PBE run on tetragonal lanthanum aluminum germanide [I41md], neutral Ge monovacancy (V_Ge), 30-atom cell finished: average nearest-neighbor outward relaxation at the defect site = -0.254 Å, largest displacement magnitude among host-lattice atoms = 0.294 Å
PBE run on LaYAlGaO6 [R3], neutral Ga-on-La antisite, 40-atom cell finished: average nearest-neighbor outward relaxation at the defect site = -0.393 Å, largest displacement magnitude among host-lattice atoms = 0.396 Å
PBEsol run on rhombohedral LaYAl2O6 [R32], neutral Al on the Y site (Al_Y), 40-atom cell finished: average nearest-neighbor outward relaxation at the defect site = -0.404 Å, largest displacement magnitude among host-lattice atoms = 0.404 Å
r2SCAN run on GaBN2 [P3m1], neutral B vacancy, 36-atom cell finished: average nearest-neighbor outward relaxation at the defect site = 0.039 Å, largest displacement magnitude among host-lattice atoms = 0.409 Å
PBE+D3(BJ) run on InSbSeTe2 [R3m], neutral Te vacancy (next to 3 In), 35-atom cell finished: average nearest-neighbor outward relaxation at the defect site = 0.282 Å, largest displacement magnitude among host-lattice atoms = 0.286 Å
PBE run on tetragonal lanthanum copper oxyselenide [P4/nmm], neutral La monovacancy (V_La), 32-atom cell finished: average nearest-neighbor outward relaxation at the defect site = 0.241 Å, largest displacement magnitude among host-lattice atoms = 0.242 Å
PBE+D3(BJ) run on trigonal MoTaS2Se2 [P3m1], neutral Mo monovacancy (V_Mo), 24-atom cell finished: average nearest-neighbor outward relaxation at the defect site = 0.025 Å, largest displacement magnitude among host-lattice atoms = 0.439 Å
PBE run on tetragonal La2AgCuSb4 [P-4m2], neutral Ag on the Sb site (Ag_Sb) (site 2 of 3), 32-atom cell finished: average nearest-neighbor outward relaxation at the defect site = -0.017 Å, largest displacement magnitude among host-lattice atoms = 0.096 Å
PBE run on orthorhombic ZrRuO4 [Cmmm], neutral Ru monovacancy (V_Ru), 24-atom cell finished: average nearest-neighbor outward relaxation at the defect site = 0.223 Å, largest displacement magnitude among host-lattice atoms = 0.328 Å
PBE run on InGa2AlO6 [R3], neutral Ga vacancy (site 1 of 2), 40-atom cell finished: average nearest-neighbor outward relaxation at the defect site = 0.182 Å, largest displacement magnitude among host-lattice atoms = 0.262 Å
r2SCAN run on epsilon-Hf3N2, neutral N monovacancy (V_N), 35-atom cell finished: average nearest-neighbor outward relaxation at the defect site = 0.039 Å, largest displacement magnitude among host-lattice atoms = 0.045 Å
PBEsol run on rhombohedral Hf2CN [R-3m], neutral C monovacancy (V_C), 28-atom cell finished: average nearest-neighbor outward relaxation at the defect site = 0.084 Å, largest displacement magnitude among host-lattice atoms = 0.086 Å